Computed values

With r2SCAN, we obtain for the (11-26) surface of Mn3CrSe6 (manganese chromium selenide) (R-3, rhombohedral) a WF of 5.15 eV.

With r2SCAN, we obtain for Ba2CaSn2N2 (barium calcium tin nitride) (P2_1/m, monoclinic) an E_form of -0.69 eV atom⁻¹.

Calculations on the (010) surface of Ni2V2O7 (nickel vanadium oxide) (P2_1/c, monoclinic) with r2SCAN+U yield a surface formation energy of 0.72 J/m².

Calculations on Ge3NaSbTe5 (Cm, monoclinic) with r2SCAN+rVV10 yield a ρ of 5.80 g/cc, an energy relative to competing phases of 34 meV per atom and a cohesive energy (E_coh) of 3.09 eV atom⁻¹.

Calculations on the (100) surface of Rb2ThMo3O12 (C2/c) with r2SCAN yield a surface formation energy of 0.30 J/m².

With Boltzmann equation in r2SCAN, with Te's mass set to 32.1, we obtain for Al2Cu2STe3 (C2, monoclinic) (temperature: 300, mass of: Te, mass: 32.1) a r2SCAN Boltzmann-transport lattice thermal conductivity κ_lat at 300 K, averaged over x, y and z, with the mass of one element artificially changed of 5.92 W/m-K, a largest eigenvalue of κ_lat (r2SCAN, phonon BTE, T = 300 K, one element's mass altered) of 6.50 W/m-K, a lattice thermal conductivity along the least conductive direction at 300 K (BTE, r2SCAN, one element's atomic mass modified) of 5.30 W/m-K, a ratio of κph along the most conductive direction to that along the least conductive at 300 K with one element assigned a different mass (Boltzmann transport, r²SCAN meta-GGA) of 1.23, a κ_lat (avg., isotopically pure, 300 K, r2SCAN-BTE, mass of one element modified) of 5.95 W/m-K and a r²SCAN BTE mode-averaged phonon linewidth normalized by frequency at 300 K with mass substitution on one element of 2.69 %.

With r2SCAN's bands fitted to HSE06's (with spin-orbit coupling), we obtain for ordered MgSe0.5S0.5 (R-3m, rhombohedral) (temperature: 900, bands: hse06, carriers: electrons, doping: 19) an input bandgap (HSE06+SOC) of 2.77 eV.

With G0W0 with spin-orbit coupling, we obtain for KLi2As (potassium lithium arsenide) (Pmmn, orthorhombic) a calculated Eg of 1.90 eV.